Relaxed structures from a DFT study of the etch step SF4(g) → F (on 3 Mo) + SF3 (near the surface, with no covalent bond to it) (SF4 breaking its S-F bond) on monolayer MoS2, with one top S in 16 missing

They can include metastable forms, forms that only their symmetry keeps from distorting, and reference structures, such as a clean host or a free molecule. Many lattices were held, and may come from another functional. Learned potentials proposed many of the starting structures, and made any amorphous part.

A slab (4 F, 16 Mo and 32 S atoms), relaxed in r2SCAN+rVV10 with the first atom held:
52
Lattice="12.6927 0 0 -6.3464 10.9922 0 0 0 20" pbc="T T F"
S 1.587 0.916 6.052
S 4.766 6.424 6.05
S 6.33 9.179 6
S 4.748 0.935 6.106
S 7.913 0.935 6.106
S 11.075 0.917 6.053
S -0.017 3.68 6.077
S 3.165 3.675 6.091
S 6.331 3.674 6.102
S 9.494 3.676 6.092
S -1.605 6.433 6.079
S 1.57 6.433 6.077
S 7.896 6.425 6.052
S -3.197 9.203 6.056
S -0.017 9.193 6.097
S 3.163 9.203 6.054
Mo -0.015 1.819 7.608
Mo 3.151 1.839 7.646
Mo 9.51 1.839 7.646
Mo -1.608 4.596 7.635
Mo 1.575 4.596 7.633
Mo 4.751 4.605 7.643
Mo 7.91 4.606 7.645
Mo -3.216 7.363 7.609
Mo -0.017 7.354 7.636
Mo 3.184 7.362 7.605
Mo 6.33 7.401 7.565
Mo -4.826 10.067 7.571
Mo 4.793 10.066 7.57
Mo 6.331 1.85 7.665
Mo -1.616 10.096 7.651
Mo 1.583 10.095 7.65
S 1.526 0.863 9.163
S 4.731 0.93 9.214
S 7.931 0.928 9.213
S 11.138 0.861 9.163
S -0.015 3.66 9.174
S 3.153 3.685 9.198
S 6.33 3.696 9.211
S 9.508 3.685 9.199
S -1.622 6.442 9.174
S 1.59 6.441 9.173
S 4.781 6.503 9.157
S 7.878 6.506 9.159
S -3.28 9.174 9.167
S -0.016 9.175 9.203
S 3.248 9.171 9.166
F 6.448 9.884 11.381
S 6.372 8.242 11.731
F 6.316 6.67 12.282
F 7.663 8.433 12.586
F 5.27 8.587 12.781

A slab (4 F, 16 Mo and 32 S atoms), relaxed in r2SCAN+rVV10 with the first atom held:
52
Lattice="12.6927 0 0 -6.3464 10.9922 0 0 0 20" pbc="T T F"
S 1.587 0.916 6.052
S 4.732 6.398 6.015
S 7.927 6.395 6.01
S 6.328 9.162 6.042
S 4.742 0.926 6.074
S 7.914 0.926 6.073
S 11.073 0.912 6.051
S -0.017 3.673 6.053
S 3.154 3.666 6.057
S 6.326 3.661 6.059
S 9.507 3.661 6.053
S -1.607 6.43 6.057
S 1.569 6.43 6.058
S -3.202 9.199 6.058
S -0.021 9.182 6.074
S 3.164 9.2 6.058
Mo 6.332 7.296 7.517
Mo -0.018 1.827 7.6
Mo 3.154 1.844 7.624
Mo 6.328 1.84 7.626
Mo 9.505 1.841 7.622
Mo -1.608 4.589 7.608
Mo 1.572 4.59 7.609
Mo 4.739 4.591 7.604
Mo 7.919 4.586 7.597
Mo -3.212 7.349 7.599
Mo -0.019 7.342 7.616
Mo 3.173 7.353 7.599
Mo -4.794 10.095 7.597
Mo -1.617 10.091 7.631
Mo 1.576 10.09 7.628
Mo 4.757 10.093 7.6
F 6.331 9.365 8.877
S 7.884 6.448 9.136
S 4.777 6.461 9.141
S 1.557 0.912 9.163
S 4.738 0.93 9.186
S 7.92 0.929 9.184
S 11.101 0.908 9.166
S -0.019 3.666 9.159
S 3.156 3.685 9.171
S 6.33 3.685 9.166
S 9.501 3.681 9.168
S -1.62 6.429 9.159
S 1.582 6.43 9.158
S -3.238 9.168 9.165
S -0.02 9.169 9.179
S 3.193 9.171 9.162
F 5.133 9.401 11.602
S 6.636 8.598 11.77
F -5.393 10.041 11.894
F -4.489 7.952 11.968

A slab (4 F, 16 Mo and 32 S atoms), relaxed in r2SCAN+rVV10 with the first atom held:
52
Lattice="12.6927 0 0 -6.3464 10.9922 0 0 0 20" pbc="T T F"
S 1.587 0.916 6.052
S -3.199 9.2 6.049
S 3.16 9.199 6.045
S 6.33 9.177 5.998
S 4.746 0.938 6.101
S 7.91 0.939 6.099
S 11.073 0.918 6.05
S -0.017 3.679 6.076
S 3.168 3.676 6.093
S 6.327 3.68 6.104
S 9.491 3.676 6.091
S -1.609 6.43 6.075
S 1.57 6.429 6.073
S 4.767 6.423 6.053
S 7.891 6.425 6.052
S -0.02 9.188 6.085
Mo -0.016 1.818 7.606
Mo 3.151 1.838 7.647
Mo 9.506 1.838 7.644
Mo -1.609 4.594 7.632
Mo 1.574 4.594 7.633
Mo 4.75 4.609 7.649
Mo 7.909 4.608 7.646
Mo -3.219 7.362 7.607
Mo -0.018 7.351 7.63
Mo 3.181 7.36 7.603
Mo 6.329 7.403 7.57
Mo -4.825 10.066 7.568
Mo -1.616 10.095 7.641
Mo 1.578 10.096 7.638
Mo 4.789 10.065 7.562
Mo 6.329 1.851 7.661
S 1.523 0.859 9.164
S 4.733 0.925 9.209
S 7.926 0.925 9.207
S 11.137 0.859 9.159
S -0.017 3.659 9.172
S 3.151 3.684 9.199
S 6.33 3.695 9.212
S 9.506 3.683 9.197
S -1.623 6.441 9.171
S 1.587 6.441 9.169
S 4.78 6.512 9.164
S 7.876 6.505 9.162
S -3.273 9.176 9.158
S -0.018 9.174 9.193
S 3.234 9.173 9.152
F 7.084 8.91 11.387
S 5.604 9.623 11.738
F 4.212 10.356 12.287
F 6.401 10.824 12.336
F 5.519 8.674 12.974

A slab (4 F, 16 Mo and 32 S atoms), relaxed in r2SCAN+rVV10 with the first atom held:
52
Lattice="12.6927 0 0 -6.3464 10.9922 0 0 0 20" pbc="T T F"
S 1.587 0.916 6.052
S -3.197 9.2 6.046
S 3.166 9.2 6.045
S 6.331 9.177 6.005
S 4.746 0.939 6.096
S 7.913 0.939 6.095
S 11.075 0.916 6.052
S -0.016 3.677 6.076
S 3.168 3.677 6.09
S 6.329 3.68 6.101
S 9.491 3.677 6.09
S -1.606 6.429 6.071
S 1.573 6.429 6.071
S 4.77 6.426 6.052
S 7.891 6.427 6.053
S -0.016 9.188 6.08
Mo -0.016 1.817 7.608
Mo 3.153 1.839 7.644
Mo 9.508 1.839 7.643
Mo -1.607 4.595 7.631
Mo 1.575 4.595 7.631
Mo 4.751 4.609 7.645
Mo 7.909 4.609 7.645
Mo -3.214 7.362 7.602
Mo -0.016 7.35 7.626
Mo 3.183 7.362 7.602
Mo 6.33 7.402 7.573
Mo -4.82 10.066 7.569
Mo -1.612 10.095 7.634
Mo 1.581 10.095 7.634
Mo 4.788 10.065 7.568
Mo 6.33 1.85 7.657
S 1.527 0.861 9.163
S 4.734 0.925 9.204
S 7.927 0.925 9.204
S 11.134 0.861 9.162
S -0.016 3.66 9.171
S 3.153 3.685 9.196
S 6.33 3.693 9.208
S 9.508 3.684 9.196
S -1.62 6.442 9.168
S 1.589 6.442 9.168
S 4.779 6.508 9.164
S 7.882 6.509 9.164
S -3.262 9.174 9.151
S -0.016 9.173 9.188
S 3.231 9.174 9.151
S 6.365 9.533 11.824
F -4.666 9.437 11.933
F 4.699 9.513 11.919
F 6.328 7.988 12.047
F 6.371 10.055 13.296

A slab (4 F, 16 Mo and 32 S atoms), relaxed in r2SCAN+rVV10 with the first atom held:
52
Lattice="12.6927 0 0 -6.3464 10.9922 0 0 0 20" pbc="T T F"
S 1.587 0.916 6.052
S 6.331 9.175 5.996
S 4.748 0.934 6.105
S 7.912 0.934 6.105
S 11.074 0.916 6.053
S -0.016 3.679 6.08
S 3.166 3.675 6.094
S 6.33 3.676 6.106
S 9.493 3.675 6.095
S -1.604 6.43 6.08
S 1.572 6.429 6.081
S 4.766 6.422 6.054
S 7.894 6.421 6.055
S -3.195 9.198 6.053
S -0.017 9.186 6.094
S 3.163 9.197 6.052
Mo -0.016 1.816 7.609
Mo 3.151 1.837 7.647
Mo 9.509 1.836 7.648
Mo -1.607 4.594 7.637
Mo 1.575 4.593 7.637
Mo 4.75 4.605 7.648
Mo 7.909 4.605 7.649
Mo -0.015 7.349 7.637
Mo -3.217 7.359 7.61
Mo 3.185 7.36 7.61
Mo 6.329 7.401 7.567
Mo -4.825 10.064 7.566
Mo -1.614 10.093 7.647
Mo 1.583 10.091 7.647
Mo 4.793 10.063 7.565
Mo 6.33 1.848 7.664
S 1.523 0.857 9.163
S 4.732 0.925 9.212
S 7.928 0.923 9.212
S 11.138 0.856 9.163
S -0.016 3.656 9.176
S 3.152 3.681 9.201
S 6.329 3.693 9.213
S 9.508 3.681 9.201
S -1.622 6.44 9.177
S 1.591 6.439 9.177
S 4.783 6.504 9.164
S 7.876 6.505 9.164
S -3.276 9.173 9.163
S -0.016 9.172 9.2
S 3.246 9.173 9.163
F 6.409 9.162 10.887
F 4.93 8.28 12.31
S 6.415 9.025 12.447
F -4.876 9.926 12.445
F 5.656 10.323 12.863
